Within MACE-MPA-0 (machine-learned potential), CrCu4 [I4/m] is found to have a V/N of 12.7 Å³/atom.

Within WC, MgS [P3m1, trigonal] is found to have a calculated band-gap energy of 3.28 eV.

Within DFT (PBEsol), Au4Cu3Hg [I4/mmm] is found to have a lowest optical-branch frequency at the BZ center (negative for an imaginary mode) of 59.66 cm-1.

Within DFT (LDA), W2CoAg [Pmm2] (at 6 GPa) is found to have a calculated band-gap energy of 0.00 eV.

An ultrathin sheet of InGa2TeSe2 was studied in DFT (LDA) (remark: doubtful), where its CBM depth below vacuum equals 4.08 eV.

Within r²SCAN+D3(BJ), C2HgN2Se2 [Cmce, orthorhombic] is found to have an E_f of 0.63 eV per atom.

HfSTe [P-6m2] was studied in r²SCAN+rVV10, where its mass per unit volume equals 7.188 g cm⁻³, its average nearest-neighbor distance equals 2.732 angstrom, its lattice parameter along the a axis equals 3.675 angstrom, its c-axis lattice parameter equals 13.36 angstrom and its average nearest-neighbor distance at the 6-coordinate Hf site equals 2.732 angstrom.

Within DFT (r2SCAN), In3Al2N2Sb3 [R3m, rhombohedral] is found to have a V/N of 24.3 Å³/atom.

Within MACE-MPA-0+D3(BJ) (machine-learned potential), ZrMnIrGe [F-43m, cubic] is found to have a V/N of 15.4 Å³/atom.

CH7Ga3O [P-1, triclinic] was studied in r²SCAN+D3(BJ), where its E_f equals 0.09 eV per atom.

Within rVV10, MgMnSi [P4/nmm, tetragonal] (+1.2% [001] uniaxial strain) is found to have a V/N of 15.7 Å³/atom.

Within EAM (force field), ZrFeCo4 [F-43m, cubic] (remark: without LO-TO splitting) is found to have a highest phonon wavenumber at q = 0 (without LO–TO splitting) of 448 cm-1.

Mg2Zn2S3Se [R3m, rhombohedral] was studied in SCAN+rVV10, where its electron band mass equals 0.21 mₑ.

Within DFT (r2SCAN), Ag2PdAu9 [C2/m, monoclinic] is found to have a density of states within about 0.4 eV of the Fermi energy of 0.290 states/eV per atom.

Within PET-OMat-S (machine-learned potential), Ga5AlN6 [Pmm2] is found to have an E_f of -0.67 eV per atom.

ZrCoNiZn [F222] was studied in PET-OMat-S (machine-learned potential) (remark: doubtful: it relaxed to a cell whose proportions differ from the given one's by over 8%; without LO-TO splitting), where its highest phonon wavenumber at q = 0 (without LO–TO splitting) equals 222 cm-1.

Li2UO4 [I4/mmm] was studied in sX-LDA, where its calculated band-gap energy equals 3.80 eV.

ZnY2SiN4 [I-42m] was studied in DFT (PBEsol), where its mass per unit volume equals 4.894 g cm⁻³, its average nearest-neighbor distance equals 1.941 angstrom, its lattice parameter along the a axis equals 4.876 angstrom, its c-axis lattice parameter equals 9.343 angstrom and its average nearest-neighbor distance at the 4-coordinate Si site equals 1.786 angstrom.

LiAlS2 [R3m] was studied in DFT (PBEsol), where its lowest optical-branch frequency at the BZ center (negative for an imaginary mode) equals 139.4 cm-1, its orientationally averaged electronic relative permittivity ε_r,∞ equals 5.321, its onset of the high-absorption region (α ≥ 10/μm) equals 4.261 eV, its R at 589 nm equals 19.74 %, its index of refraction at 589 nm equals 2.599 and its k (589 nm) equals 0.000.

Within r²SCAN+SOC, MnS2 [P63mc] (spins up-down-up-down) is found to have a highest spin moment of any atom of 3.097 Bohr magnetons, a max. abs. orbital moment on a single atom of 0.001 Bohr magnetons and an E − E(FM start) of 2.435 meV per Mn atom. Experimentally, MnS2 (pyrite, Pa-3) has an ordered moment of 5 μB (for Mn).

C2H8ClNOGe [P-1, triclinic] was studied in GW (G0W0 from PBEsol), where its calculated band-gap energy equals 6.49 eV.

CdHg3STe3 [Pmm2, orthorhombic] was studied in hybrid DFT (HSE06), where its calculated lowest direct band-gap energy E_dir equals 0.187 eV.

Within optPBE-vdW, SrCuNiP2 [F222, orthorhombic] (ordered F222 structure) (remark: doubtful: it includes the strain energy of another functional's geometry) is found to have an E_f of -0.67 eV per atom.

Within v2-sregTM, SrSnHf2O6 [R3, rhombohedral] (remark: doubtful) is found to have an electron band mass of 1.11 mₑ.

Within r²SCAN+D3(BJ), Pb4H6Cl10Si4 [P-1, triclinic] (pressure: 1.5 GPa) (remark: without LO-TO splitting) is found to have a highest phonon wavenumber at q = 0 (without LO–TO splitting) of 1845 cm-1.

Pd4MnNi4 [I4/mmm, tetragonal] was studied in hybrid DFT (HSE06), where its density of states within about 0.2 eV of the Fermi energy equals 0.294 states/eV per atom, its spin polarisation near the Fermi level equals -30.71 % and its highest spin moment of any atom equals 4.178 Bohr magnetons.

Within LAK, Si2BGe [C2/m, monoclinic] (lattice fixed to that of Si2CGe) is found to have a mean carrier speed at the Fermi energy of 8.546 10⁵ m/s.

Within mTASK, HgAt2 [I-42d, tetragonal] is found to have a harmonic mean of the directional hole effective masses of 0.684 mₑ.

FePt2Zn [Pmmm, orthorhombic] (spin spiral, turn angle 120°) was studied in AM05, where its magnetic moment equals 0.00 Bohr magnetons per atom.

Within vdW-DF2, CdHg2ZnTe4 [R3m] is found to have an E_f of -0.21 eV per atom.

Within DFT (LDA), Si-III (+3.6% strain along [001], no Poisson relaxation) is found to have an energy difference ΔE with respect to the unstrained lattice of 13.06 meV per atom and a tension-positive uniaxial stress of 6.499 GPa.

PtCu3Al [Imm2, orthorhombic] (sheared by +1.12% between the [001] and [100] axes) was studied in DFT (PBEsol), where its calculated band-gap energy equals 0.00 eV.